crystal & symmetry & theory & result \\
\hline
NaMgVO4 & Cmcm & SCAN & theoretical lowest direct bandgap 4.042 eV \\
SbGa4As5 & R3m & DFT-r2SCAN & volume 24.8 A^3/atom \\